Computed values

ordered Ba0.5Sr0.5TiO3 (space group P4/mmm, no. 123), +2.4% axial strain in the [100] direction by GGA-PBEsol => electron band mass 0.56 m₀
CuAu-ordered Al0.5In0.5As (space group P-4m2, no. 115), -0.8% axial strain in the [110] direction by GGA-PBE => electron band mass 0.06 m₀
CaIn2Si2O8 (space group P-3c1, no. 165) by GGA-PBE => electron band mass 0.46 m₀
ordered CuIn0.5Al0.5O2 (space group C2/m, no. 12) by PBE+U+D3 => electron band mass 0.46 m₀
GeSi5N8 (space group Pm) by r²SCAN => electron band mass 0.45 m₀
beta-sodium disulfide (space group P63/mmc, no. 194), +1% (0001) biaxial strain by GGA-PBEsol => electron band mass 0.51 m₀
CuBiBr2I2 (space group P2/m, no. 10), at 6 GPa by r²SCAN+rVV10 => electron band mass 0.38 m₀
BaCaTi2O6 (space group Amm2), -1% biaxial strain in the (001) plane by GGA-PBE => electron band mass 0.78 m₀